{"formula": "PtCu4", "sg": "Immm, no. 71", "xc": "EAM (force field)", "remark": "doubtful: it relaxed to a cell whose proportions differ from the given one's by over 8%", "bulk modulus [GPa]": 142}
{"formula": "Y2ScInN4", "sg": "Cm, no. 8", "xc": "DFT-PBE", "mean electron mass [electron masses]": 0.37}
{"formula": "ScInAlN3", "sg": "P3m1, no. 156", "case": "biaxially strained by +0.5% in the (0001) plane", "xc": "PET-OMAD-S (machine-learned potential)", "volume [Å³ per atom]": 10.7}
{"formula": "manganese(II) oxide", "sg": "R-3m, no. 166", "case": "biaxially strained by -3% in the (0001) plane", "xc": "DFT-PBE", "strain normal to the (0001) plane [%]": 3.255}
{"formula": "strontium lanthanum aluminate", "sg": "I4mm, no. 107", "xc": "DFT-PBE", "volume [Å³ per atom]": 13.0}
{"formula": "hafnium germanate", "sg": "P-42_1m, no. 113", "case": "+2.4% biaxial strain in (001), no Poisson relaxation", "xc": "PBE0@PBE", "calculated smallest direct gap [eV]": 4.660}
{"formula": "AuCuSn2", "sg": "P-3m1", "case": "+1.5% uniaxial strain along [1-100]", "xc": "DFT (r2SCAN)", "remark": "doubtful: the k-mesh, or the interpolation on it, may be too coarse", "density of states within about 0.2 eV of the Fermi level [states/eV per atom]": 0.320, "mean Fermi velocity [10⁵ m/s]": 11.56}
{"formula": "CsVI3", "sg": "P6_3/mmc, no. 194", "case": "FM spin arrangement", "xc": "DFT (LDA)", "net moment [μB per atom]": 0.60}